DFT results

Task: estimate the rVV10 result for PbZnTe2 (space group #8).
Answer: max. Γ phonon freq. (computed cell) 192.1 cm-1

Q: What does LDA give for 1T-platinum disulphide (space group #164) (remark: doubtful: it relaxed to a cell whose proportions differ from the given one's by over 8%)?
A: The max. Γ phonon freq. (computed cell) is 369.2 cm-1.

Task: estimate the r²SCAN+rVV10 result for RuAlCl6 (space group R-3m) (+2% uniaxial strain along [0001]) (remark: not the ground state; doubtful: the run may have ended in a false, metastable or unconverged electronic or spin state).
Answer: max. Γ phonon freq. (computed cell) 562.2 cm-1

Q: What does PBEsol give for ZrTiS4 (space group P-1)?
A: The max. Γ phonon freq. (computed cell) is 405.2 cm-1 and the energy relative to the composition-weighted average of TiS2 and ZrS2 in their P21/c forms is 14.17 meV atom⁻¹.

Task: estimate the PBEsol result for ScAu4Sn (space group #216).
Answer: max. Γ phonon freq. (computed cell) 226.2 cm-1 and ν_H 0.438

Task: estimate the r²SCAN result for CdAlInO4 (space group #74).
Answer: max. Γ phonon freq. (computed cell) 672.0 cm-1 and energy relative to the composition-weighted average of CdAl2O4 and CdIn2O4 in their Fd-3m forms 33.87 meV atom⁻¹

Task: estimate the PBEsol result for CoGa2Se4 (space group #121) (biaxial ε_∥ = +0.75%, (001) plane).
Answer: max. Γ phonon freq. (computed cell) 271.8 cm-1, largest atomic spin magnetic moment 2.030 Bohr magnetons, E_strain 0.559 meV atom⁻¹ and average in-plane stress (σ_xx + σ_yy)/2 (tensile > 0) 0.514 GPa

Task: estimate the r²SCAN result for K2NaSc3Se6 (space group Cm).
Answer: max. Γ phonon freq. (computed cell) 287.5 cm-1 and energy relative to the composition-weighted average of KScSe2 and NaScSe2 in their R3m forms 10.98 meV atom⁻¹

Q: What does r²SCAN+D3(BJ)-ATM give for In2Ge2O7 (space group Fd-3m)?
A: The max. Γ phonon freq. (computed cell) is 823.7 cm-1.

Task: estimate the PET-MAD-S 1.6 (machine-learned potential) result for CaLaIrRuSn2 (space group #25).
Answer: max. Γ phonon freq. (computed cell) 199.6 cm-1 and energy relative to the composition-weighted average of CaLaRu2Sn2 and CaLaIr2Sn2 in their P4mm forms -18.98 meV atom⁻¹

Task: estimate the HISS+SOC result for ordered Zn0.5Cd0.5Se0.25Te0.75 (space group #38).
Answer: max. Γ phonon freq. (computed cell) 185.6 cm-1

Task: estimate the rigid-ion Morse (force field) result for dibarium germanate (space group #62).
Answer: max. Γ phonon freq. (computed cell) 890.5 cm-1

Q: What does HSE06 give for In4GaAlP2As4 (space group P1)?
A: The max. Γ phonon freq. (computed cell) is 378.4 cm-1 and the energy relative to the composition-weighted average of Ga5AlP2As4 and In5AlP2As4 in their R3 forms is 8.141 meV atom⁻¹.

Q: What does HSE06 give for Au2CdSiSeS2Te (space group #8)?
A: The max. Γ phonon freq. (computed cell) is 477.6 cm-1 and the energy relative to the composition-weighted average of Au2CdSiS3Te and Au2CdSiSe3Te in their Cm forms is 5.062 meV atom⁻¹.

Q: What does MACE-MPA-0 (machine-learned potential) give for manganese monotelluride (space group #36) (+1.6% strain applied along the [100] axis)?
A: The max. Γ phonon freq. (computed cell) is 171.3 cm-1.

Task: estimate the HSE06 result for ordered Mg0.25Hg0.25Zn0.25Cd0.25Te (space group #8).
Answer: max. Γ phonon freq. (computed cell) 255.8 cm-1 and energy relative to the composition-weighted average of MgHgZn2Te4 and MgHgCd2Te4 in their Cm forms 5.093 meV atom⁻¹

Q: What does HSE06 give for ordered LiVSe0.5S2.5 (space group #1)?
A: The max. Γ phonon freq. (computed cell) is 572.6 cm-1 and the energy relative to the composition-weighted average of LiVSe3 and LiVS3 in their Cm forms is -3.435 meV atom⁻¹.

Q: What does PBEsol give for iron orthotantalate (space group #119) (biaxial ε_∥ = -3.6%, (001) plane)?
A: The max. Γ phonon freq. (computed cell) is 1008 cm-1, the E_strain is 30.27 meV atom⁻¹ and the average in-plane stress (σ_xx + σ_yy)/2 (tensile > 0) is -10.94 GPa.

Task: estimate the PBEsol result for ordered Mg0.5Zn0.5O (space group #123).
Answer: max. Γ phonon freq. (computed cell) 540.8 cm-1

Q: What does SevenNet-0 (machine-learned potential) give for ordered CaHf0.5Zr0.5GeO5 (space group #2) (remark: doubtful: the cells may differ in a second way, such as a distortion that only some of them made, so their differences needn't come from the stated change)?
A: The max. Γ phonon freq. (computed cell) is 817.7 cm-1.

Task: estimate the r²SCAN result for ordered GaP0.5Sb0.5 (space group #122).
Answer: max. Γ phonon freq. (computed cell) 355.4 cm-1

Q: What does r²SCAN give for Ag2CdGeTeSe3 (space group #8)?
A: The max. Γ phonon freq. (computed cell) is 260.1 cm-1 and the energy relative to the composition-weighted average of Ag2CdGeTe4 and Ag2CdGeSe4 in their I-42m forms is 6.257 meV atom⁻¹.

Q: What does HSE06 give for Mg2Zr3TiO10 (space group Cm)?
A: The max. Γ phonon freq. (computed cell) is 750.8 cm-1 and the energy relative to the composition-weighted average of MgTi2O5 and MgZr2O5 in their Cmcm forms is 14.00 meV atom⁻¹.

Task: estimate the r²SCAN result for YAuSO (space group #8).
Answer: max. Γ phonon freq. (computed cell) 539.7 cm-1